First-principles data

B2GP-PLYP-D3(BJ)//ωB97X-D3(BJ) predicts that the gas-phase dissociation POCl2 → POCl + Cl (remark: not checked against measurements) has a bond dissociation energy D_0 of 1.59 eV.
transition-state theory on HSE06-D3(BJ)//r2SCAN+rVV10 gives the reaction O-H* + GeH4 → O-GeH3* + H2 on amorphous SiO₂ with 4.1 OH per 100 Å² of surface (1.45 nm² slab cell, gas phase at 10 Pa) (remark: r2SCAN+rVV10 missed its lab check on sticking probabilities; one patch of a glass that a learned potential made; the adsorbed and transition states count from slightly different forms of the surface; the slab has a lower form) a log10 of the site-normalized net reaction rate in s⁻¹ at 150 °C, with competing channels neglected of -16.0, a log10 of the site-normalized net reaction rate in s⁻¹ at 250 °C, with competing channels neglected of -12.7, a log10 of the site-normalized net reaction rate in s⁻¹ at 350 °C, with competing channels neglected of -10.5 and a log10 of the site-normalized net reaction rate in s⁻¹ at 450 °C, with competing channels neglected of -8.8.